Calculated properties

Task: estimate the rMS-RPBEl result for zinc cadmium mercury selenide (ZnCd2HgSe4) (Pmm2) (remark: doubtful).
Answer: orientationally averaged effective hole mass (harmonic average) 0.139 m₀

Q: What does r2SCAN give for sodium aluminum indium iodide (Na4AlInI6) (C2/m)?
A: The orientationally averaged effective hole mass (harmonic average) is 0.504 m₀, the maximum zone-centre vibrational frequency of the computational cell is 158.4 cm-1 and the mixing enthalpy with respect to Immm Na2AlI3 and Immm Na2InI3 is 0.628 meV atom⁻¹.

Task: estimate the HISS result for Cd6Se3Te2S (P31m).
Answer: orientationally averaged effective hole mass (harmonic average) 0.349 m₀, VRH shear modulus G 17.11 GPa, Young's modulus E in the Hill approximation 46.21 GPa, maximum zone-centre vibrational frequency of the computational cell 274.4 cm-1, mixing enthalpy with respect to P3m1 Cd2SeTe and P3m1 Cd2SeS -3.333 meV atom⁻¹ and Poisson's ratio (Voigt–Reuss–Hill average) 0.350

Task: estimate the r2SCAN result for Al3BN2P2 (Pm) (remark: doubtful: the gap is so narrow that the bands may be inverted).
Answer: orientationally averaged effective hole mass (harmonic average) 0.387 m₀

Q: What does SCAN+rVV10 give for Au2SiS3 (Cmc2_1)?
A: The orientationally averaged effective hole mass (harmonic average) is 0.575 m₀.

Q: What does r²SCAN+rVV10 give for Zn2Cd3SeSTe3 (Cm)?
A: The orientationally averaged effective hole mass (harmonic average) is 0.247 m₀.

Q: What does OFR2 give for Y4Te3S4 (C2/m) (remark: doubtful)?
A: The orientationally averaged effective hole mass (harmonic average) is 0.601 m₀.

Task: estimate the mBJ result for barium magnesium sulfide (BaMg2S3) (P-3m1).
Answer: orientationally averaged effective hole mass (harmonic average) 0.648 m₀

Task: estimate the r2SCAN result for AgGa3As2Se2 (P-4m2).
Answer: orientationally averaged effective hole mass (harmonic average) 0.141 m₀, VRH shear modulus G 28.05 GPa, Young's modulus E in the Hill approximation 73.49 GPa, elastic modulus C11 115.7 GPa and elastic modulus C12 26.34 GPa

Q: What does rev-vdW-DF2 give for AlTlPAs (Cc) (remark: doubtful: the gap is so narrow that the bands may be inverted)?
A: The orientationally averaged effective hole mass (harmonic average) is 0.054 m₀.

Q: What does vdW-DF2 give for Bi2Ag2O2SSe (P4mm) (remark: doubtful)?
A: The orientationally averaged effective hole mass (harmonic average) is 0.675 m₀.

Task: estimate the r2SCAN result for SrLaPSe (R3m).
Answer: orientationally averaged effective hole mass (harmonic average) 0.701 m₀

Q: What does r²SCAN+SOC give for Mo4SSe5Te2 (Pm)?
A: The orientationally averaged effective hole mass (harmonic average) is 1.179 m₀.

Q: What does PBEsol+D3 give for ordered AlP0.25As0.75 (Amm2)?
A: The orientationally averaged effective hole mass (harmonic average) is 0.256 m₀.

Q: What does rVV10 give for AuAg3TeSe (Cm)?
A: The orientationally averaged effective hole mass (harmonic average) is 0.326 m₀ and the maximum zone-centre vibrational frequency of the computational cell is 206.7 cm-1.

Task: estimate the LDA result for K2SrSiS3Se (P1).
Answer: orientationally averaged effective hole mass (harmonic average) 1.319 m₀